DFT results

crystal; symmetry; case; method; remark; result
alpha-quartz SiO2; P3221, no. 154; nearest-neighbor Zr_Si–S_O pair, net charge 0 e; DFT (r2SCAN); such values missed their lab check; "O 1s core-electron binding energy shift ΔCEBE referenced to defect-free bulk (initial-state model, mean of 2 atoms at a distance of 2.4 Å from the defect centre) -0.38 eV; initial-state O 1s core-level binding energy shift relative to the pristine crystal for an atom 2.7 Å from the defect center -0.28 eV; initial-state Si 2p core-level binding energy shift relative to the pristine crystal for an atom 2.7 Å from the defect center -0.17 eV; O 1s core-electron binding energy shift ΔCEBE referenced to defect-free bulk (initial-state model, mean of 2 atoms at a distance of 3.3 Å from the defect centre) -0.03 eV; initial-state Si 2p core-level binding energy shift relative to the pristine crystal for an atom 3.3 Å from the defect center -0.25 eV; initial-state Si 2p core-level binding energy shift relative to the pristine crystal for an atom 3.5 Å from the defect center -0.23 eV"
m-HfO2; -; nearest-neighbor O_i–Ti_Hf pair, defect charge -2, O site with CN = 3, host d(O–Hf) = 2.04–2.14 Å; DFT (r2SCAN); such values missed their lab check; initial-state O 1s core-level binding energy shift relative to the pristine crystal for an atom 5.6 Å from the defect center -0.29 eV
monoclinic ZrO2; P21/c; C on O's site next to Mg on Zr's site, charge +2, on the O site with 3 Zr at 2.05 to 2.16 Å; DFT (r2SCAN); such values missed their lab check; "initial-state O 1s core-level binding energy shift relative to the pristine crystal for an atom 1.5 Å from the defect center 2.35 eV; initial-state O 1s core-level binding energy shift relative to the pristine crystal for an atom 1.7 Å from the defect center 2.44 eV; initial-state O 1s core-level binding energy shift relative to the pristine crystal for an atom 2.3 Å from the defect center 0.27 eV; initial-state O 1s core-level binding energy shift relative to the pristine crystal for an atom 2.7 Å from the defect center -0.01 eV; initial-state O 1s core-level binding energy shift relative to the pristine crystal for an atom 3.0 Å from the defect center -0.09 eV; initial-state O 1s BE shift vs. pristine bulk (one atom at 3.2 Å from the defect center, lower-valued of 2 distinct environments there) 0.30 eV"